First-principles data

Crystal; Space group; System; Method; Remark; Surface energy [J m-2]
cubic HfAuCuIn(110); F-43m; 4.6 Å slab; r2SCAN meta-GGA; -; 1.2
tetragonal SrMgTiPt2(100); I-4m2; 6.4 Å slab; r2SCAN+SOC; doubtful: it includes the strain energy of another functional's geometry; 1.2